First-principles data

orthorhombic FeKO2 [Pbca, No. 61]
functional: PBE0
remark: in its own antiferromagnetic order
magnetic moment: 0.00 μB/atom

orthorhombic CuSm2BaO5 [Pnma, No. 62]
functional: HSE06 hybrid DFT
remark: in its own antiferromagnetic order; 4f moments left out
magnetic moment: 0.00 μB/atom